## cubic LiAlSi [F-43m, no. 216]
DFT (r2SCAN) results
magnetic moment: 0.00 μB per atom

## CoIn [P4/nmm]
DFT (PBEsol) results
remark: the magnetic order is undecided
magnetic moment: 0.74 μB per atom

## rhombohedral Li2ZrTeO6 [R3, no. 146]
DFT (r2SCAN) results
magnetic moment: 0.00 μB per atom

## orthorhombic tin diselenide [Fdd2, no. 43]
DFT (r2SCAN) results
magnetic moment: 0.00 μB per atom

## hexagonal Li4SrAl [P6/mmm, no. 191]
DFT (r2SCAN) results
magnetic moment: 0.00 μB per atom

## orthorhombic zinc chromate [Cmcm, no. 63]
r²SCAN+rVV10 results
magnetic moment: 0.00 μB per atom

## tetragonal FeAl5 [I4/mcm, no. 140]
DFT (r2SCAN) results
magnetic moment: 0.00 μB per atom

## tetragonal CaHg4 [I4/m, no. 87]
r²SCAN+rVV10 results
magnetic moment: 0.00 μB per atom

## orthorhombic Zr2TiN [Immm, no. 71]
DFT (r2SCAN) results
magnetic moment: 0.00 μB per atom

## SrNi4O8 [R-3m]
DFT (r2SCAN) results
magnetic moment: 0.00 μB per atom

## HfV2O6 [Pbcn]
r²SCAN+U results
magnetic moment: 0.22 μB per atom

## orthorhombic Li3AgS2 [Ibam, no. 72]
r²SCAN+rVV10 results
magnetic moment: 0.00 μB per atom

## Fe2Al13 [P-1]
DFT (r2SCAN) results
magnetic moment: 0.00 μB per atom

## rhombohedral Sc4SiTe3 [R-3m, no. 166]
DFT (r2SCAN) results
magnetic moment: 0.00 μB per atom

## trigonal PbGe2I6 [P-31m, no. 162]
HSE06+D3 results
magnetic moment: 0.00 μB per atom

## monoclinic Ag2HgGeTe3S [Cm, no. 8]
r²SCAN+rVV10 results
magnetic moment: 0.00 μB per atom

## orthorhombic WMo5 [Cmmm, no. 65]
DFT (r2SCAN) results
magnetic moment: 0.00 μB per atom

## triclinic La4Se7S [P1, no. 1]
DFT (r2SCAN) results
magnetic moment: 0.00 μB per atom

## Mo3Te3Br [R-3]
r²SCAN+rVV10 results
magnetic moment: 0.00 μB per atom

## Y3As2Te [P-3m1]
DFT (r2SCAN) results
magnetic moment: 0.00 μB per atom

## BeAl2O4 [Pnma]
DFT (r2SCAN) results
magnetic moment: 0.00 μB per atom

## SnGeSi2 [I-42d]
DFT (r2SCAN) results
magnetic moment: 0.00 μB per atom

## monoclinic Pb5Se6 [C2/m, no. 12]
r²SCAN+rVV10 results
magnetic moment: 0.00 μB per atom

## rhombohedral Ca4CdSe5 [R3m, no. 160]
DFT (r2SCAN) results
magnetic moment: 0.00 μB per atom

## monoclinic rubidium tetraperoxomolybdate(VI) [P21/c, no. 14]
r²SCANh results
magnetic moment: 0.00 μB per atom

## Mg2In2SeS4 [P-3m1]
r²SCAN+rVV10 results
magnetic moment: 0.00 μB per atom

## monoclinic AgCdGaTe3 [Cm, no. 8]
r²SCAN+rVV10 results
magnetic moment: 0.00 μB per atom

## orthorhombic RaSi6N8 [Imm2, no. 44]
DFT (r2SCAN) results
magnetic moment: 0.00 μB per atom

## trigonal Pb2Bi2Te4Se [P-3m1, no. 164]
HSE06+D3 results
magnetic moment: 0.00 μB per atom

## SnTe2 [P-3m1]
vdW-DF3-opt2 results
magnetic moment: 0.00 μB per atom

## monoclinic Pd2CrSe4 [C2/m, no. 12]
DFT (r2SCAN) results
magnetic moment: 0.00 μB per atom

## orthorhombic Ba2Cd3Sn [Fmmm, no. 69]
DFT (r2SCAN) results
magnetic moment: 0.00 μB per atom